Computed values

1. amorphous In-Ga-Zn oxide (In:Ga:Zn = 4:2:3), Zn atom (bonded to 4 O at 1.95 to 2.01 Å), defect-free, quenched sample 4: DFT (r2SCAN) (remark: such values missed their lab check; a learned potential made the glass; the sign means little, as η is near 1) quadrupole coupling C_Q of ⁶⁷Zn -14.1 MHz, field-gradient asymmetry η 0.90
2. Si in place of one Pd atom 3.9 Å below the Pd(100) surface: BEEF-vdW on rescaled rev-vdW-DF2 geometries (remark: the same calculation in rev-vdW-DF2 missed its lab check on pure metals) substitution energy (Si taken from solid Si, Pd returned to solid Pd) -1.80 eV
3. surface dissociation step C2H6(ad) → 2 CH3(ad) on CoSi2(110), Co/Si termination: RPBE//rev-vdW-DF2 (remark: not checked against measurements) reaction energy (each species adsorbed separately) 0.15 eV
4. Cl(ads) on bare Cu2O(111), atomic adsorption, coverage 0.81 per nm²: r²SCAN+rVV10 (remark: a self-trapped state could be lower; the gap nearly closes, so it's sensitive to the cell and method; distant slab atoms move, so it may depend on the cell's size; the surface is metastable, as it has a lower form) shortest bond from adsorbate Cl to surface Cu 2.08 Å
5. wurtzite-type AlN substituted with calcium on 12.5% of the cation sites and compensating nitrogen vacancies on 4.17% of the nitrogen sites, stress-free, one quasi-random Al42Ca6N46 cell, single domain: DFT (PBEsol) (remark: not checked against measurements) piezoelectric constant e33 1.78 C/m², piezoelectric constant e31 -0.66 C/m², piezoelectric constant e15 -0.44 C/m², piezoelectric constant e31,f of a clamped film -1.36 C/m²
6. gas-phase reaction Ir(MeCp)(cod) → Ir(cod) + MeCp, cod: 1,5-cyclooctadiene: CCSD(T)//PBE0-D3(BJ) (remark: not checked against measurements) bond dissociation enthalpy at 298 K 481.8 kJ/mol
7. reaction CHC* + O* → C2* + OH* on the Ru(10-15) surface: optB88-vdW//rev-vdW-DF2 (remark: the same calculation in rev-vdW-DF2 missed its lab check; a lower path, on which other bonds change too, may exist) activation barrier from the separately adsorbed reactants 2.15 eV
8. monoclinic HfO2 (space group P21/c), Cu-for-Hf substitution (CuHf), net spin 2 μB at charge -1 and 1 μB at charge -2, in a metastable form at charge -2: HSE06 + one-dimensional multiphonon theory (remark: the spin is unsure; the host also self-traps holes; other routes probably dominate; depends on where the coupling is taken; such values missed their lab check badly, and real capture can be far faster) direct multiphonon capture cross-section at 300 K (hole capture at charge -2) 1.5e-15 cm², direct multiphonon capture cross-section at 150 K (hole capture at charge -2) 1.4e-15 cm², direct multiphonon capture cross-section at 450 K (hole capture at charge -2) 2.2e-15 cm², direct multiphonon capture coefficient at 300 K (hole capture at charge -2) 1e-08 cm³/s, activation energy of the capture cross-section near 300 K (hole capture at charge -2) 0.02 eV